Computed values

Compound; Symmetry; Theory; Result
CoGaGe; F-43m, no. 216; LDA; lowest optical phonon at the zone centre (negative if imaginary) 189.5 cm⁻¹
CuNbRu; I4mm, no. 107; GGA-PBEsol; "density of states within about 0.2 eV of the Fermi level 0.717 states/eV per atom; mean Fermi velocity 2.081 10⁵ m/s; shear modulus (Hill average) 61.03 GPa; Young's modulus (Hill average) 167.7 GPa; elastic constant C11 261.6 GPa; elastic constant C12 238.0 GPa"
GeHf2O8Sn; Cmm2, no. 35; r²SCAN; formation energy -2.74 eV per atom
AlCl2F4Tl; C2/m, no. 12; CAM-B3LYP; computed band gap 5.91 eV